GaP (F-43m), recoiling Ga atom, bonded to 4 P, 144-atom cell at 0 K, kicked along [0.34 0.92 -1], 49° from pointing at a bonded neighbour, on a line that passes 1.0 Å from the Ga atom 3.7 Å ahead; r²SCAN molecular dynamics (remark: not checked against measurements; from the kinematics of one head-on collision with a free atom); kinematic threshold energy Eth of incident Xe ions for any lasting lattice damage 12.6 eV; threshold electron energy for any lasting knock-on damage 284 keV
HfO2, recoiling O atom, monoclinic baddeleyite structure, axes a < b < c, β = 99°, bonded to 3 Hf, 192-atom cell at 0 K, kicked about 3° off [010], 40° from pointing at a bonded neighbour, on a line that passes 1.2 Å from the O atom 2.5 Å ahead; r²SCAN molecular dynamics (remark: this method missed its lab check in oxides; from the kinematics of one head-on collision with a free atom); kinematic threshold energy Eth of incident Xe ions for any lasting lattice damage 55.8 eV; threshold electron energy for any lasting knock-on damage 139 keV